We ran DFT (r2SCAN) on the (1 1 1) surface plane of cubic B3 Li1 P6 Sr4 [Im-3m] (remark: may be polar) and found that its surface energy is 0.7 J/m².

When the (2-1-13) surface plane of trigonal tungsten disulfide (WS2) [P31m] is calculated with r2SCAN+rVV10, the surface energy is 0.5 J/m².

When the (1 0 3) surface plane of orthorhombic Hf2 Li1 N3 [Immm] is calculated with DFT (r2SCAN), the surface energy is 1.4 J/m².

We ran r2SCAN+rVV10 on the (10-17) surface plane of rhombohedral Au1 Sr2 Te1 [R-3m] and found that its surface energy is 0.6 J/m².

We ran DFT (r2SCAN) on the (2 0 1) surface plane of melilite-type Y2Be2SiO7 and found that its surface energy is 1.5 J/m².

We ran DFT (r2SCAN) on the (021) surface of SmNiB4 [Pbam] (no spin) and found that its surface energy is 1.9 J/m².

When the (110) surface of NbNi [Fd-3m] (no spin) is calculated with DFT (r2SCAN), the surface energy is 2.5 J/m².

When the (2-1-13) surface of PbBiFeTiO6 [R3] is calculated with r2SCAN+U, the surface energy is 1.0 J/m².

We ran r2SCAN+rVV10 on the (1 1 0) surface plane of monoclinic As2 Ca1 In4 Sb2 Sr1 [P2_1/m] and found that its surface energy is 0.7 J/m².

We ran r2SCAN+rVV10 on the (1 0 3) surface plane of tetragonal Al2 Mg1 P4 Si1 [I-42m] and found that its surface energy is 1.2 J/m².

We ran DFT (r2SCAN) on the (1 0 1) surface plane of monoclinic Ag2 Ge2 S1 Sb2 Se5 [Pc] and found that its surface energy is 0.3 J/m².

We ran DFT (r2SCAN) on the (130) surface of MgZr2N3 [Immm] and found that its surface energy is 1.4 J/m².

When the (2 1 0) surface plane of tetragonal Te4 Zr5 [I4/m] is calculated with DFT (r2SCAN), the surface energy is 0.6 J/m².

When the (10-10) surface plane of trigonal trifluorosulfonium tetrafluoroborate ((SF3)(BF4)) [P-3] is calculated with r2SCAN+rVV10, the surface energy is 0.0 J/m².

We ran DFT (r2SCAN) on the (10-10) surface of W2OsN [P-6m2] and found that its surface energy is 2.6 J/m².

When the (0 1 0) surface plane of orthorhombic aluminum oxyfluoride (AlOF) [Cmcm] is calculated with DFT (r2SCAN), the surface energy is 1.0 J/m².

When the (0 0 1) surface plane of tetragonal Cu2 In9 N8 [I-4m2] is calculated with DFT (r2SCAN), the surface energy is 1.1 J/m².

We ran r2SCAN+rVV10 on the (1 0 2) surface plane of orthorhombic As1 In1 K1 Sb1 Zn1 [Pnma] and found that its surface energy is 0.6 J/m².

We ran DFT (r2SCAN) on the (10-11) surface plane of rhombohedral B1 Be1 Ga1 O4 [R-3] and found that its surface energy is 1.0 J/m².

When the (01-18) surface plane of rhombohedral Cs1 Gd2 Na1 S4 [R-3m] is calculated with r2SCAN+rVV10, the surface energy is 0.5 J/m².

We ran r2SCAN+rVV10 on the (11-21) surface plane of trigonal As1 Be1 Ga1 Te1 [P3m1] and found that its surface energy is 0.8 J/m².

When the (30-31) surface of Co3Ir [P63/mmc] is calculated with DFT (r2SCAN), the surface energy is 2.5 J/m².

When the (01-12) surface plane of rhombohedral Cl1 Na4 [R-3m] is calculated with DFT (r2SCAN), the surface energy is 0.2 J/m².

When the (1 0 0) surface plane of tetragonal Ag1 S2 Sc1 [I4_1/amd] is calculated with DFT (r2SCAN), the surface energy is 0.4 J/m².